r²SCAN gives BeHg2Se2Te [Imm2] a transverse speed of sound in a polycrystal of 1.692 km/s and an elastic Debye temperature of 188.9 K. GGA-PBEsol gives orthorhombic MgCd2Zn3Te6 [Pmm2, orthorhombic] a transverse speed of sound in a polycrystal of 1.784 km/s and an elastic Debye temperature of 190.0 K. PET-MAD-S 1.6 (machine-learned potential) gives tetragonal BaRaPb2F8 [P4/mmm, tetragonal] a transverse speed of sound in a polycrystal of 1.858 km/s and an elastic Debye temperature of 232.5 K. GGA-PBEsol gives tetragonal Mn4Pd3Fe [P4/mmm, tetragonal] a transverse speed of sound in a polycrystal of 2.814 km/s and an elastic Debye temperature of 394.5 K. MACE-MPA-0 (machine-learned potential) gives monoclinic ZnInGaTe2Se2 [C2, monoclinic] a transverse speed of sound in a polycrystal of 1.803 km/s and an elastic Debye temperature of 192.0 K. MACE-MPA-0 (machine-learned potential) gives monoclinic La6AsP3 [Cm, monoclinic] a transverse speed of sound in a polycrystal of 1.728 km/s and an elastic Debye temperature of 180.5 K. PET-MAD-S 1.6 (machine-learned potential) gives monoclinic Ba4AgAu3Sb4 [C2, monoclinic] a transverse speed of sound in a polycrystal of 1.849 km/s and an elastic Debye temperature of 193.7 K. r²SCAN predicts that BaEu4Sc [P4/mmm] has a transverse speed of sound in a polycrystal of 1.278 km/s and an elastic Debye temperature of 120.5 K. GGA-PBEsol predicts that orthorhombic CsRb3Pt2H4 [Amm2, orthorhombic] has a transverse speed of sound in a polycrystal of 1.181 km/s and an elastic Debye temperature of 137.8 K. rigid-ion Morse (force field) predicts that MgZrTiO5 [Cmc21] has a transverse speed of sound in a polycrystal of 4.325 km/s and an elastic Debye temperature of 616.1 K. GGA-PBEsol gives tetragonal Mn2GeS4 [I-42m, tetragonal] a transverse speed of sound in a polycrystal of 2.141 km/s and an elastic Debye temperature of 259.1 K. HISS gives monoclinic KRbLaYS4 [P2/m, monoclinic] a transverse speed of sound in a polycrystal of 2.749 km/s and an elastic Debye temperature of 298.0 K.